Simulation summary

DFT (PBEsol) gives Sc₂TaV₅Ru₈ (I4/mmm) a density of states within about 0.4 eV of the Fermi level of 1.216 states/eV per atom, a shear modulus (Hill average) of 99.24 GPa, a Young's modulus (Hill average) of 261.8 GPa, a highest zone-centre vibration of the computed cell of 322.4 cm⁻¹, an energy of mixing from ScV3Ru4 and ScTa3Ru4 in the P4/mmm structure of 7.489 meV/atom and a Poisson's ratio (Hill average) of 0.319.
optB88-vdW predicts that an Y₂Au₂Bi(1 0 0) slab (P4/mbm) (slab thickness = 11.8 Å) has a density of states within about 0.2 eV of the Fermi level of 0.686 states/eV per atom.
r2SCAN meta-GGA predicts that KIBr₂ (R3̄m) has a hole mass (harmonic mean over directions) of 1.959 m_e.
HSEsol gives the Se_S⁰ defect (site 2 of 5) in a sheet of Hf₂TiS₅Se (27 atoms per supercell) an ionization potential of 6.5 eV.